Calculated properties

InGaZnO4 (amorphous, low density, 5.53 g/cm³), O atom (bonded to 1 In, 1 Ga and 1 Zn; 3.75 Å from the defect) at interstitial H (charge +1; as a hydroxyl; nearest metals Ga at 2.3 Å, Zn at 2.6 Å, Zn at 2.9 Å, Zn at 3.6 Å and Zn at 3.6 Å); LAK on r2SCAN geometries (remark: such values missed their lab check; a learned potential made the glass; includes a lasting rearrangement of the glass); C_Q (e²qQ/h) of ¹⁷O 4.24 MHz